ordered Sn0.5Ge0.25Si0.25 (P-4m2), +0.5% uniaxial strain along [110] by LAK -> total energy per atom referenced to zero strain 0.170 meV atom⁻¹, uniaxial stress (tension positive) 0.372 GPa
In2Ga2AlAs5 (R3m), +2% biaxial strain in the (0001) plane by DFT-PBEsol -> total energy per atom referenced to zero strain 7.761 meV atom⁻¹, ⟨σ_∥⟩ (tension positive) 2.474 GPa
ordered Mg0.5Zn0.5Se (P3m1), +0.75% uniaxial strain along [11-20] by PET-OMat-S+D3(BJ) (machine-learned potential) -> total energy per atom referenced to zero strain 0.233 meV atom⁻¹, uniaxial stress (tension positive) 0.407 GPa
W3GeSi5 (Fmm2), -3% uniaxial strain along [001] by WC -> total energy per atom referenced to zero strain 19.87 meV atom⁻¹, uniaxial stress (tension positive) -16.31 GPa
InGaAl2N4 (P3m1), +1% uniaxial strain along [0001] by DFT-PBE -> total energy per atom referenced to zero strain 1.124 meV atom⁻¹, uniaxial stress (tension positive) 3.080 GPa
BaCdSb2 (I4/mmm), -1.5% biaxial strain in the (001) plane by DFT-r2SCAN -> total energy per atom referenced to zero strain 4.385 meV atom⁻¹, ⟨σ_∥⟩ (tension positive) -1.427 GPa
Ta3WMo3 (R3m), -2.25% biaxial strain in the (0001) plane, other dimensions held by PET-OMat-S (machine-learned potential) -> total energy per atom referenced to zero strain 29.19 meV atom⁻¹, ⟨σ_∥⟩ (tension positive) -13.13 GPa
Li2SnF6 (P-31m), +1% uniaxial strain along [11-20], other dimensions held by SevenNet-0 (machine-learned potential) -> total energy per atom referenced to zero strain 0.325 meV atom⁻¹, uniaxial stress (tension positive) 0.904 GPa
CuSnO2 (P4mm), +1.5% uniaxial strain along [100] by DFT (LDA) (remark: doubtful) -> total energy per atom referenced to zero strain 1.496 meV atom⁻¹
Sc2H3P3O9 (P6_3/m), +2.4% biaxial strain in the (0001) plane by SevenNet-0 (machine-learned potential) -> total energy per atom referenced to zero strain 2.243 meV atom⁻¹, ⟨σ_∥⟩ (tension positive) 0.874 GPa
CdHgSSe (P3m1), -1.5% uniaxial strain along [11-20] by DFT-PBE -> total energy per atom referenced to zero strain 0.852 meV atom⁻¹, uniaxial stress (tension positive) -0.612 GPa
Mg2PCl (R3m), +2.4% biaxial strain in the (0001) plane, other dimensions held by DFT-PBE -> total energy per atom referenced to zero strain 9.548 meV atom⁻¹, ⟨σ_∥⟩ (tension positive) 2.341 GPa